When Al-site-doped AlN (P63mc, [C]/([C]+[Al]) = 2.78%, N_C = 1.3×10²¹ cm⁻³) (neutral dopant array, unrelaxed cell (undoped r2SCAN lattice), site symmetry m, SOC off) is calculated with r2SCAN (remark: not checked against measurements), the carbon character of the conduction band edge is 12 % and the difference in conduction band edge energy between spin channels (minority minus majority) is 0.067 eV.